monoclinic Mg<sub>6</sub>SeS<sub>5</sub> (C2/m, no. 12), magnesium self-interstitial
functional: r2SCAN with HSE06 band edges
remark: further charges may be stable
trap level E<sub>t</sub> − E<sub>v</sub> (2+/1+): 2.98 eV
trap depth E<sub>c</sub> − E<sub>t</sub> (2+/1+): 0.55 eV

tetragonal YPt<sub>5</sub>Al<sub>2</sub> (I4/mmm, no. 139), (103) surface plane, top layer half a plane of Y, then Pt
functional: r²SCAN
surface formation energy: 1.97 J/m²

orthorhombic ordered In<sub>0.2</sub>Al<sub>0.8</sub>Sb (Imm2, no. 44), cobalt on the indium site
functional: r2SCAN+rVV10 with HSE06 band edges
ZPL position for hole capture by a center of charge -2: 1.35 eV
reorganization energy for hole capture by the q = -2 defect: 0.12 eV
mean energy of the phonons coupled to hole capture by a centre of charge -2: 18 meV
HR factor S, lower limit (h⁺ capture, charge state -2): 6.6
classical hole capture barrier (q = -2): 3.19 eV
peak photon energy emitted if hole capture by the -2 charge state is radiative: 1.23 eV

SrCa2Se3 (P-3m1)
functional: r2SCAN+rVV10 with HSE06 band edges
p-type Fermi-level pinning energy relative to the valence band maximum: -0.55 eV
n-type doping limit below the CBM: -1.25 eV